First-principles data

1. Au$_{3}$Pt$_{2}$ (space group R$\bar{3}$m): r2SCAN+rVV10 formation enthalpy 0.03 eV atom⁻¹